Computed values

elementary step Rh(CH2CHCH2)(CO)2* + * → Rh(CO)2* + CH2CHCH2* on Rh(111)
functional: rev-vdW-DF2
remark: this method puts whole depositions too far uphill
ΔEr (each adsorbed species calculated separately): -0.18 eV

2×1-reconstructed Si0.5Ge0.5(100) surface, one H per dimer atom, etch step (*Ge)2(*SiH)GeF + HF(g) → (*Ge)(*SiH)GeF2 + *GeH (HF breaking the Ge-Ge back bond), surface area of 1.22 nm² per cell
functional: RPBE//r2SCAN+rVV10
remark: r2SCAN+rVV10 missed its lab check on barriers; one random arrangement of the alloy
Ea from the adsorbed state: 1.68 eV
transition-state energy relative to the separated reactants: 1.49 eV
barrier height for the reverse reaction: 1.14 eV